Simulation summary

At the r²SCAN+rVV10 level, a gain peak (mostly the symmetric C-H stretch of CH3 bonded to Si) in the infrared difference spectrum (after less before, reacting groups only, field normal to the surface, 20 cm-1 line width) of the step O-H* + SiMe3(NMe2) → O-SiMe3* + HNMe2 on α-quartz SiO2(0001) with a geminal silanol density of 9.7 nm⁻² (1.4 nm² surface cell) (remark: not checked against measurements; the product may have lower forms) shows an IR intensity gain per cell, expressed as a single line of equal peak height of 2.7 km/mol.